crystal & space group & system & method & remark & result \\
\hline
PtNi2Cu3Al6 & I4mm & - & PBEsol & - & formation energy -0.50 eV/atom \\
monoclinic ScGaIn$_2$N$_4$ & Pm, #6 & - & r2SCAN & - & formation energy -0.65 eV/atom \\
B11 TiAu & P4/nmm & Cu substituting for Ti, 1 in 16 & r2SCAN & - & lattice constant a 3.328 Å; lattice constant c 6.047 Å; mean distance from the doped site to its 14 nearest neighbours 2.968 Å; change in volume per atom -0.487 % \\
HfS2 & - & Cl substituting for S in a sheet, 1 in 24 & r2SCAN & - & substitution energy -0.04 eV \\
cubic MgHfNiZn & F$\bar{4}$3m, #216 & magnesium-site indium, 1 in every 8 substituted & optB86b-vdW & doubtful: it includes the strain energy of another functional's geometry & substitution energy -0.16 eV \\
monoclinic Ti$_4$Nb$_3$ & P2$_1$/m, #11 & neutral niobium vacancy (site 1 of 3), 28-atom simulation cell, Nb-rich chemical potentials & vdW-DF3-opt1 & doubtful: it includes the strain energy of another functional's geometry & formation energy 2.36 eV \\
orthorhombic Rh$_5$Sn(010) surface & Cmmm, #65 & 11.6 Å thick & r2SCAN & - & mean distance to the nearest neighbour 2.692 Å; distance between the film's outermost nuclei 9.575 Å; shortest distance between two atoms 2.665 Å \\
tetragonal Rh$_2$PtIn(100) surface & I4/mmm, #139 & 8.0 Å thick & HSE06 & - & density of states within about 0.2 eV of the Fermi level 0.648 states/eV per atom \\
monoclinic KAlS$_2$ & C2/c, #15 & - & PET-OMat-S (machine-learned potential) & - & bulk modulus 15 GPa \\
monoclinic La$_2$ZnSi(010) surface & P2$_1$/m, #11 & 4.1 Å thick & r²SCAN+SOC & doubtful: it includes the strain energy of another functional's geometry & surface energy 0.93 J/m2 \\
orthorhombic ZrP$_2$O$_7$(001) surface & Pnnm, #58 & 8.2 Å thick & HSE03 & - & ionization energy 8.22 eV \\
tetragonal Na$_2$MnSiSe$_4$ & P$\bar{4}$, #81 & neutral silicon vacancy, 32 atoms/cell & PBEsol+DMFT & - & largest lasting moment of a d shell in the paramagnet 4.267 μB; largest instantaneous moment of a d shell 4.356 μB \\
tetragonal LaCr$_2$P$_2$(101) surface & I4/mmm, #139 & 10.7 Å thick & HSE03 & - & net magnetic moment 1.20 μB/atom \\
rhombohedral CaHgBr$_2$(11$\bar{2}$0) surface & R$\bar{3}$m, #166 & 4.1 Å thick & LDA & - & electron affinity 2.69 eV \\
monoclinic ScMoO$_4$F(001) surface & C2/m, #12 & 14.8 Å thick & r2SCAN & - & electron affinity 5.09 eV \\
trigonal ZrTi$_3$C$_2$S$_2$ & P3m1, #156 & neutral carbon-on-sulfur antisite defect (next to 6 Ti), 32 atoms/cell & PBEsol & - & density of states within about 0.4 eV of the Fermi level 0.303 states/eV per atom \\
monoclinic Y$_2$ZnGeN$_4$ & Pm, #6 & nitrogen-site arsenic (next to 2 Ge), 1 in every 16 substituted & B3PW91 & - & computed widest gap near the Fermi level 2.300 eV; computed gap between filled and empty levels 2.300 eV \\
PbAl2ZrO6 & P-3m1 & (10-10) surface, 11.9 Å film & r²SCAN+rVV10 & - & computed band gap 2.11 eV \\
CdAc2O4 & Fmmm & - & HSE06 & - & density 8.918 g/cm³; mean distance to the nearest neighbour 2.228 Å; mean distance from Cd to its 4 nearest neighbours 2.124 Å \\
orthorhombic Hf$_2$O & Pnnm, #58 & oxygen-site chlorine, 1 in every 8 substituted & MACE-MPA-0 (machine-learned potential) & - & substitution energy 4.90 eV \\
trigonal CaAg$_2$S$_2$ & P$\bar{3}$m1, #164 & silver-site mercury, 1 in every 18 substituted & PBEsol & - & net spin moment of the cell 0.926 μB; largest spin moment on one atom 0.169 μB \\
In4Al2NP5 & Pm & Ge substituting for Al (site 2 of 2), 1 in 4 & OFR2 & doubtful: it includes the strain energy of another functional's geometry & substitution energy 1.62 eV \\
orthorhombic Sr$_2$Pt$_4$Zn$_3$Ga & C222, #21 & platinum-site manganese (site 1 of 3), 1 in every 12 substituted & r2SCAN & - & substitution energy 1.48 eV \\
tetragonal CoCu$_8$(101) surface & I4/mmm, #139 & 9.7 Å thick & EAM (force field) & - & surface energy 1.78 J/m2 \\
tetragonal BaCa$_2$LaNi & P4/mmm, #123 & neutral nickel vacancy, 30-site supercell, all Δμ = 0 relative to the elemental phases & PET-OMat-S (machine-learned potential) & - & formation energy 0.74 eV \\
monoclinic Ru$_2$NiCu & P2/m, #10 & neutral copper vacancy, 32 atoms/cell & PBEsol & - & density of states within about 0.4 eV of the Fermi level 1.304 states/eV per atom \\
LaIn & - & (110)-oriented slab, approximately 14 Å thick & PBEsol & - & lattice constant a 3.891 Å; lattice constant b 5.503 Å; mean distance to the nearest neighbour 3.354 Å; height between the outermost atoms 11.27 Å \\
trigonal Co$_2$Ga$_2$Ge & P$\bar{3}$m1, #164 & - & PBEsol & - & bulk modulus 164 GPa \\
HfRhNiSn & F-43m & (110) surface, 9.0 Å film & r2SCAN & - & surface energy 1.47 J/m2 \\
cubic Laves phase LaAl2 & Fd-3m & neutral N interstitial, 24-atom cell, Al-rich & PET-MAD-S 1.6 (machine-learned potential) & - & formation energy -1.28 eV \\
monoclinic La$_2$PtSn$_2$(010) surface & C2/m, #12 & 9.3 Å thick & BEEF-vdW & doubtful: it includes the strain energy of another functional's geometry & surface energy 1.08 J/m2 \\
monoclinic Pb$_7$S$_3$Se$_4$ & C2/m, #12 & neutral lead vacancy (next to 2 S and 4 Se), 28 atoms/cell & r2SCAN & - & computed widest gap near the Fermi level 0.892 eV; computed gap between filled and empty levels 0.000 eV \\